* Mo(CO)6/Mo(111): detailed balance with unit sticking on RPBE//rev-vdW-DF2 (remark: the same calculation in rev-vdW-DF2 missed its lab check on binding energies) log10 k_des(200 °C) in s⁻¹ 0.3, log10 k_des(300 °C) in s⁻¹ 3.7, log10 k_des(400 °C) in s⁻¹ 6.1
* HfO2 [P42/nmc], N on O's site: DD-RSH-CAM nearest-neighbor N-O distance (charge state +5) 1.21 Å, displacement of N from the lattice site in charge state +5 1.28 Å, nearest-neighbor N-O distance (charge state +4) 1.31 Å, displacement of N from the lattice site in charge state +4 0.32 Å, nearest-neighbor N-O distance (charge state +3) 1.38 Å, displacement of N from the lattice site in charge state +3 1.52 Å
* amorphous SiO2 with 4.1 OH per nm², tetrakis(ethylmethylamido)hafnium adsorbed on a full inhibitor layer of acetic acid (bound by AcOH + OH* → C2H3O2* + H2O; 3.4 per nm²), 1.45 nm² cell, gas at 10 Pa: transition-state theory on r2SCAN+rVV10 (remark: not checked against measurements; one patch of a glass that a learned potential made; the slab has a lower form; with estimated vibrations) log10 of the equilibrium site occupancy (fraction of sites) by the intact molecule at 250 °C, neglecting reactions -12.1
* substitutional N at the O site in low-density amorphous InGaZnO4 (ρ = 5.53 g/cm³), at an O site originally bonded to Zn at 2.07 Å, In at 2.09 Å, In at 2.15 Å, Zn at 2.17 Å: HSE (remark: a learned potential made the glass; not checked against measurements, and a related check on crystals missed; one site in one model) reaction energy for filling the oxygen vacancy with ½N2 (charge state 0 → -1, Fermi level at the CBM, negative if favorable) 0.81 eV, reaction energy for filling the oxygen vacancy with ½N2 (charge state +2 → -1, Fermi level at the CBM, negative if favorable) 0.53 eV
* Si(100)-(2×1), with one H on each dimer atom, carrying the product of MoO2Br2 → MoOBr2(H)* + O* (with what it took from the surface in brackets), reaction MoHOBr2* + H2 → MoH2Br2(OH)*, 1.18 nm² cell, gas at 10 Pa: transition-state theory on r2SCAN+rVV10 (remark: not checked against measurements; a higher saddle may lie on the way; with estimated vibrations) log10(A / s⁻¹) for the reaction from the adsorbed state at 250 °C 9.7, common logarithm of the forward reaction rate coefficient (per second, from the adsorbed state) at 250 °C -3.7
* clean Ru(0001) surface, reaction HfCl4 → HfCl3* + Cl* at a full inhibitor layer of butanoic acid (bound by nPrCOOH → C4H7O2* + ½ H2; 6.3 per nm²), 1.57 nm² cell, gas at 10 Pa: transition-state theory on rev-vdW-DF2//r2SCAN+rVV10 (remark: not checked against measurements; from a constrained structure, not a true saddle; the inhibitors move aside, over an unknown barrier; with estimated vibrations) Arrhenius E_a of the reaction from the adsorbed state at 250 °C 3.06 eV, common logarithm of the forward reaction rate coefficient (per second, from the adsorbed state) at 250 °C -17.5, log10 γ (γ = reaction probability per collision) at 250 °C -32.2
* SnMe4 adsorbed on hydroxylated α-Al2O3(0001), with 15.3 bridging OH per nm², coverage 0.73 per nm², intact: r2SCAN+rVV10 E_def(surface) 0.01 eV, adsorbate preparation energy 0.04 eV, interaction energy between the deformed adsorbate and the deformed surface -0.57 eV, nonlocal dispersion component of E_ads -0.33 eV
* ZrO2 [P4_2/nmc, #137], tetragonal structure, in tension along [001], other stresses relaxed: r²SCAN (remark: past the first instability in r2SCAN) transverse strain perpendicular to the loading direction and to [100] at 20% tensile strain -1.3 %, transverse strain perpendicular to the loading direction and to [100] at 22.5% tensile strain -1.4 %